At the r²SCAN+rVV10 level, tetragonal NbOBr<sub>3</sub> (P-42<sub>1</sub>m) shows a one-dimensional rms displacement of Nb atoms at 298 K of 0.112 Å, a one-dimensional rms displacement of O atoms at 298 K of 0.127 Å and a one-dimensional rms displacement of Br atoms at 298 K of 0.142 Å. At the r²SCAN+rVV10 level, BaZnGeSe4 (Ama2) shows a one-dimensional rms displacement of Ba atoms at 298 K of 0.123 Å, a one-dimensional rms displacement of Zn atoms at 298 K of 0.130 Å, a one-dimensional rms displacement of Ge atoms at 298 K of 0.107 Å and a one-dimensional rms displacement of Se atoms at 298 K of 0.117 Å. According to r2SCAN, tetragonal Li<sub>2</sub>BaBe<sub>4</sub>O<sub>6</sub> (lithium barium beryllium oxide) (P4/ncc) has a one-dimensional rms displacement of Li atoms at 298 K of 0.107 Å, a one-dimensional rms displacement of Ba atoms at 298 K of 0.078 Å, a one-dimensional rms displacement of Be atoms at 298 K of 0.071 Å and a one-dimensional rms displacement of O atoms at 298 K of 0.074 Å. According to r2SCAN, Cs2NaMn(CN)6 (P21/c) has a one-dimensional rms displacement of Cs atoms at 298 K of 0.206 Å, a one-dimensional rms displacement of Na atoms at 298 K of 0.155 Å, a one-dimensional rms displacement of Mn atoms at 298 K of 0.140 Å, a one-dimensional rms displacement of C atoms at 298 K of 0.165 Å and a one-dimensional rms displacement of N atoms at 298 K of 0.211 Å. According to r2SCAN, monoclinic Na<sub>2</sub>BeB<sub>2</sub>O<sub>5</sub> (C2/c) has a one-dimensional rms displacement of Na atoms at 298 K of 0.116 Å, a one-dimensional rms displacement of Be atoms at 298 K of 0.092 Å, a one-dimensional rms displacement of B atoms at 298 K of 0.088 Å and a one-dimensional rms displacement of O atoms at 298 K of 0.103 Å. According to r2SCAN, Dy3Ni6Ga2 (Im-3m) has a one-dimensional rms displacement of Dy atoms at 298 K of 0.076 Å, a one-dimensional rms displacement of Ni atoms at 298 K of 0.085 Å and a one-dimensional rms displacement of Ga atoms at 298 K of 0.080 Å. According to r2SCAN, monoclinic AgVAsO<sub>6</sub> (C2/c) has a one-dimensional rms displacement of Ag atoms at 298 K of 0.081 Å, a one-dimensional rms displacement of V atoms at 298 K of 0.084 Å, a one-dimensional rms displacement of As atoms at 298 K of 0.073 Å and a one-dimensional rms displacement of O atoms at 298 K of 0.084 Å. At the r²SCAN+rVV10 level, tetragonal ThNI (P4/nmm) shows a one-dimensional rms displacement of Th atoms at 298 K of 0.075 Å, a one-dimensional rms displacement of N atoms at 298 K of 0.084 Å and a one-dimensional rms displacement of I atoms at 298 K of 0.111 Å. According to r2SCAN, wurtzite-derived Zn<sub>2</sub>PN<sub>3</sub> has a one-dimensional rms displacement of Zn atoms at 298 K of 0.071 Å, a one-dimensional rms displacement of P atoms at 298 K of 0.052 Å and a one-dimensional rms displacement of N atoms at 298 K of 0.064 Å. According to r²SCAN+U, trigonal SrMoSbO<sub>6</sub> (P-31c) has a one-dimensional rms displacement of Sr atoms at 298 K of 0.097 Å, a one-dimensional rms displacement of Mo atoms at 298 K of 0.079 Å, a one-dimensional rms displacement of Sb atoms at 298 K of 0.077 Å and a one-dimensional rms displacement of O atoms at 298 K of 0.098 Å. At the r2SCAN level, Mg2MnSc2S6 (C2/m) shows a one-dimensional rms displacement of Mg atoms at 298 K of 0.100 Å, a one-dimensional rms displacement of Mn atoms at 298 K of 0.115 Å, a one-dimensional rms displacement of Sc atoms at 298 K of 0.087 Å and a one-dimensional rms displacement of S atoms at 298 K of 0.085 Å. At the r²SCAN+rVV10 level, 4H-SnSe2 (P63mc) shows a one-dimensional rms displacement of Sn atoms at 298 K of 0.110 Å and a one-dimensional rms displacement of Se atoms at 298 K of 0.110 Å. At the r2SCAN level, rhombohedral ordered Ba<sub>0.5</sub>Sr<sub>0.5</sub>F (R-3m) shows a one-dimensional rms displacement of Ba atoms at 298 K of 0.110 Å, a one-dimensional rms displacement of Sr atoms at 298 K of 0.120 Å and a one-dimensional rms displacement of F atoms at 298 K of 0.128 Å. At the r2SCAN level, hexagonal CaGa<sub>2</sub>As<sub>2</sub> (calcium gallium arsenide) (P6<sub>3</sub>/mmc) shows a one-dimensional rms displacement of Ca atoms at 298 K of 0.100 Å, a one-dimensional rms displacement of Ga atoms at 298 K of 0.095 Å and a one-dimensional rms displacement of As atoms at 298 K of 0.087 Å. At the r²SCAN+rVV10 level, orthorhombic Sr<sub>2</sub>ZnAs<sub>2</sub> (strontium zinc arsenide) (Ibam) shows a one-dimensional rms displacement of Sr atoms at 298 K of 0.105 Å, a one-dimensional rms displacement of Zn atoms at 298 K of 0.103 Å and a one-dimensional rms displacement of As atoms at 298 K of 0.097 Å. According to r2SCAN, K2ZrF6 (C2/c) has a one-dimensional rms displacement of K atoms at 298 K of 0.127 Å, a one-dimensional rms displacement of Zr atoms at 298 K of 0.085 Å and a one-dimensional rms displacement of F atoms at 298 K of 0.128 Å. At the r2SCAN level, Ta2FePtSn2 (I-42d) shows a one-dimensional rms displacement of Ta atoms at 298 K of 0.058 Å, a one-dimensional rms displacement of Fe atoms at 298 K of 0.060 Å, a one-dimensional rms displacement of Pt atoms at 298 K of 0.058 Å and a one-dimensional rms displacement of Sn atoms at 298 K of 0.062 Å. At the r²SCAN+U level, monoclinic MnFeP<sub>4</sub>O<sub>12</sub> (C2/c) shows a one-dimensional rms displacement of Mn atoms at 298 K of 0.093 Å, a one-dimensional rms displacement of Fe atoms at 298 K of 0.086 Å, a one-dimensional rms displacement of P atoms at 298 K of 0.084 Å and a one-dimensional rms displacement of O atoms at 298 K of 0.120 Å. At the r²SCAN+U level, monoclinic Sr<sub>2</sub>MnTaO<sub>6</sub> (strontium manganese tantalum oxide) (P2<sub>1</sub>/c) shows a one-dimensional rms displacement of Sr atoms at 298 K of 0.086 Å, a one-dimensional rms displacement of Mn atoms at 298 K of 0.061 Å, a one-dimensional rms displacement of Ta atoms at 298 K of 0.055 Å and a one-dimensional rms displacement of O atoms at 298 K of 0.091 Å. At the r²SCAN+rVV10 level, trigonal Gd<sub>2</sub>TeS<sub>2</sub> (P-3m1) shows a one-dimensional rms displacement of Gd atoms at 298 K of 0.093 Å, a one-dimensional rms displacement of Te atoms at 298 K of 0.095 Å and a one-dimensional rms displacement of S atoms at 298 K of 0.094 Å. According to r2SCAN, orthorhombic Li<sub>3</sub>P<sub>7</sub> (lithium phosphide) (P2<sub>1</sub>2<sub>1</sub>2<sub>1</sub>) has a one-dimensional rms displacement of Li atoms at 298 K of 0.173 Å and a one-dimensional rms displacement of P atoms at 298 K of 0.130 Å. At the r2SCAN level, stannite CuZn2InS4 (I-42m) shows a one-dimensional rms displacement of Cu atoms at 298 K of 0.123 Å, a one-dimensional rms displacement of Zn atoms at 298 K of 0.106 Å, a one-dimensional rms displacement of In atoms at 298 K of 0.099 Å and a one-dimensional rms displacement of S atoms at 298 K of 0.093 Å. At the r2SCAN level, tetragonal Ba<sub>2</sub>AgTeO<sub>6</sub> (I4/m) shows a one-dimensional rms displacement of Ag atoms at 298 K of 0.079 Å, a one-dimensional rms displacement of Ba atoms at 298 K of 0.091 Å, a one-dimensional rms displacement of Te atoms at 298 K of 0.066 Å and a one-dimensional rms displacement of O atoms at 298 K of 0.108 Å. At the r2SCAN level, orthorhombic DyIrSi (dysprosium iridium silicide) (Pnma) shows a one-dimensional rms displacement of Dy atoms at 298 K of 0.070 Å, a one-dimensional rms displacement of Ir atoms at 298 K of 0.066 Å and a one-dimensional rms displacement of Si atoms at 298 K of 0.073 Å.